Computed values

r2SCAN and r2SCAN+rVV10 predicts that SbSBr (Pnma) has a highest polar longitudinal optical phonon frequency of 333 cm-1.

r2SCAN+U and HSE06 predicts that Zn2TaMoO6 (P21/m) has a highest polar longitudinal optical phonon frequency of 746 cm-1.

r2SCAN and r2SCAN+rVV10 gives Ga2Se3 (C2/m) a highest polar longitudinal optical phonon frequency of 304 cm-1.

r²SCAN predicts that Nd3InS6 (Pnnm) has a highest polar longitudinal optical phonon frequency of 388 cm-1.

r2SCAN+rVV10 and HSE06 gives CsGdS2 (P63/mmc) a highest polar longitudinal optical phonon frequency of 288 cm-1.

PBEsol+U predicts that pyrophanite (MnTiO3) has a highest polar longitudinal optical phonon frequency of 730 cm-1.

r²SCAN gives Ba5B4O10F2 (C2/c) a highest polar longitudinal optical phonon frequency of 1430 cm-1.

r²SCAN predicts that CaHf2TeO8 (Cmmm) has a highest polar longitudinal optical phonon frequency of 813 cm-1.

r²SCAN predicts that AgCO2 (P21/c) has a highest polar longitudinal optical phonon frequency of 1665 cm-1.

In experiments on AgI (P63mc), the zone-centre LO phonon is 124 cm⁻¹ (β, single crystal, 80 K, A1, Raman). r2SCAN and r2SCAN+rVV10 gives beta-AgI a highest polar longitudinal optical phonon frequency of 121 cm-1.

r²SCAN predicts that beta-ZnP2O6 has a highest polar longitudinal optical phonon frequency of 1343 cm-1.

r²SCAN gives Ta2Ir2GaSb (I-42d) a highest polar longitudinal optical phonon frequency of 236 cm-1.

r2SCAN+U and HSE06 predicts that SrCaCoF6 (P-31c) has a highest polar longitudinal optical phonon frequency of 486 cm-1.

r2SCAN and HSE06 predicts that Gd2Zn(SO4)2(TeO3)2 (P-1) has a highest polar longitudinal optical phonon frequency of 1229 cm-1.

r²SCAN gives La2SiO4(CN2) (P21/c) a highest polar longitudinal optical phonon frequency of 2098 cm-1.

r²SCAN gives Ca6SnO8 (Fm-3m) a highest polar longitudinal optical phonon frequency of 583 cm-1.

r²SCAN predicts that InAlN2 (Pna21) has a highest polar longitudinal optical phonon frequency of 801 cm-1.

r²SCAN gives SrMg2Al2N4 (Cm) a highest polar longitudinal optical phonon frequency of 815 cm-1.

r²SCAN predicts that MgB2C2 (Pnnm) has a highest polar longitudinal optical phonon frequency of 1275 cm-1.

r2SCAN and HSE06 predicts that AgB2S4O16 (P-1) has a highest polar longitudinal optical phonon frequency of 1413 cm-1.

r²SCAN predicts that CaY2F8 (Fmm2) has a highest polar longitudinal optical phonon frequency of 540 cm-1.

r2SCAN and HSE06 predicts that La6IrO12 (R-3) has a highest polar longitudinal optical phonon frequency of 639 cm-1.

r2SCAN and HSE06 gives RhRuF6 (R-3) a highest polar longitudinal optical phonon frequency of 631 cm-1.

r2SCAN and r2SCAN+rVV10 predicts that BaAgScTe3 (P21/m) has a highest polar longitudinal optical phonon frequency of 239 cm-1.

r2SCAN+U+rVV10 and PBEsol+U gives VS2 (Fmm2) a highest polar longitudinal optical phonon frequency of 451 cm-1.

r2SCAN and PBEsol+U gives AgCrTiS4 (Cm) a highest polar longitudinal optical phonon frequency of 385 cm-1.

r2SCAN and r2SCAN+rVV10 predicts that Y5AgSe8 (F-43m) has a highest polar longitudinal optical phonon frequency of 252 cm-1.

r²SCAN gives LiYSiO4 (P21/c) a highest polar longitudinal optical phonon frequency of 1036 cm-1.

r²SCAN gives syngenite K2Ca(SO4)2·H2O a highest polar longitudinal optical phonon frequency of 3500 cm-1.

r²SCAN gives Ag5BiF8 (I-4) a highest polar longitudinal optical phonon frequency of 342 cm-1.

r²SCAN gives Ba3Sc2O5Se (P4/mmm) a highest polar longitudinal optical phonon frequency of 778 cm-1.

r2SCAN and r2SCAN+rVV10 gives Ag2Al2Te3Se (C2) a highest polar longitudinal optical phonon frequency of 354 cm-1.